PET-OMAD-S (machine-learned potential) gives Ga$_4$InHgSe$_8$ (No. 111) a formation energy from the elements of -0.49 eV/atom.
LAK predicts that Al$_3$GaInY$_2$P$_7$ (No. 8) (remark: doubtful: it includes the strain energy of another functional's geometry) has a formation energy from the elements of -0.76 eV/atom.
MACE-MPA-0 (machine-learned potential) predicts that Sn$_8$Si$_7$C (No. 160) has a formation energy from the elements of 0.29 eV/atom.
DFT (LDA) gives Sn$_2$Nb (No. 181) (remark: doubtful: it includes the strain energy of another functional's geometry) a formation energy from the elements of -0.16 eV/atom.
MACE-MPA-0 (machine-learned potential) predicts that Fe8GaN4 (I4/m) has a formation energy from the elements of -0.03 eV/atom.
DFT-HSE06 predicts that Mn2Fe5Al (I4/mmm) (remark: doubtful: the cell isn't fully relaxed) has a formation energy from the elements of 0.10 eV/atom.
optPBE-vdW predicts that Al$_3$Ga$_5$As$_8$ (No. 38) (remark: doubtful: it includes the strain energy of another functional's geometry) has a formation energy from the elements of -0.41 eV/atom.
RPA@r2SCAN gives MoNb$_3$Ti$_2$C$_4$ (No. 156) (remark: doubtful: it includes the strain energy of another functional's geometry) a formation energy from the elements of -0.38 eV/atom.